(010)-oriented NiFeB₂ surface (P2₁/m, No. 11), 4.5 Å film by PBE (remark: doubtful) → D(E) averaged from about 0.2 eV below to about 0.2 eV above EF 0.672 states/eV per atom
(010)-oriented NbScSi₂ surface (Pmc2₁, No. 26), 15.6 Å film by r²SCAN → E_surf 2.0 J/m^2